Computed values

Within HSE, N on O's site near the interface of Al2O3 on Al0.25Ga0.75N(0001) (2.8 Å into the amorphous Al2O3 from interface 1, the Ga face, (0001), of Al0.25Ga0.75N against Al2O3, at a site bonded to 4 Al, Fermi level at the VBM of Al0.25Ga0.75N, against N2 molecules and O2 molecules) (remark: one site in one model; includes a wider rearrangement of the stack; its depth differs with its charge; not checked against measurements) is found to have a formation energy of the +1 charge state of 3.38 eV.

Within rev-vdW-DF2, SiH2Cl2(a) → SiH2Cl(a) + Cl(a) on Si-terminated TaSi2(10-12) predosed to a coverage of 6.5 I atoms/nm² (1.53 nm² cell) (remark: the layer rearranges into a higher form than its reference, and a lower one may exist; the search may have missed a lower arrangement of the layer) is found to have a length of the breaking Cl-Si bond in the transition state of 2.28 Å, a magnitude of the TS imaginary frequency with the slab atoms held fixed of 68 1/cm, a Q_ads^TS (Bader, net) of -0.31 e and a ΔE_ZPE‡ for the forward reaction of -0.03 eV.

The reaction Be (adatom) + Ga (top layer) → Be (top layer) + Ga (adatom) (an adatom's exchange into the top layer) on clean GaP(110) (1.25 nm² cell) was studied in transition-state theory on r²SCAN+rVV10 (remark: not checked against measurements), where its log10(k/s⁻¹) at 400 °C equals 9.5, its log10(k/s⁻¹) at 550 °C equals 10.1 and its log10(k/s⁻¹) at 700 °C equals 10.5.

The K interstitial (K_i) in zinc-blende AlP was studied in r²SCAN, where its nearest-neighbour K–Al distance, charge state +1 equals 2.60 Å.

Within RPBE on r²SCAN geometries, Ca migration by the vacancy mechanism in AuAl2 in Fm-3m (on Al's site, paired with a vacancy of Al) (remark: not checked against measurements; activation energies built on it missed their lab check) is found to have a migration barrier in all three dimensions of 1.12 eV and an energy of the highest solute–vacancy exchange transition state above the lowest-energy solute–vacancy pair of 1.12 eV.

Within rev-vdW-DF2, Co(CO)3(NO) on the Co/Si-terminated (100) surface of CoSi at an initial I coverage of 4.3 atoms nm⁻² (1.17 nm² cell) (remark: this method missed its lab check on clean surfaces; the surface itself rearranges; an adsorbed state may be short-lived; a pose with a barely broken bond is lower; it may split as it lands) is found to have a change in E_ads with respect to the pristine surface (positive = less strongly bound) of 0.19 eV.

The band of the Si-H stretch of SiH bonded to four Mo (one mode per cell) at the reacting site before the step SiH2* → SiH* + H* (earlier: SiH4 dissociates at its bond to H, then the fragment gives H to the face) on pristine Mo(110) (1.1 nm² cell) was studied in r²SCAN+rVV10 (remark: such values missed their lab check in r2SCAN+rVV10), where its harmonic vibrational frequency equals 2182 1/cm, its anharmonic wavenumber ν̃_anh (Morse approximation) equals 2102 1/cm and its harmonic frequency of the deuterated isotopologue (D replacing H) equals 1571 1/cm.

A B atom (bonded to 3 F, and to O of the surface) of intact adsorbed BF3 on pristine (-111) facet of m-ZrO2 (coverage 0.75 per nm²) was studied in PBEsol ΔSCF on r²SCAN+rVV10 geometries (remark: not checked against measurements), where its B 1s chemical shift referenced to the boron atom bonded to 3 F in the free BF3 molecule equals -3.86 eV.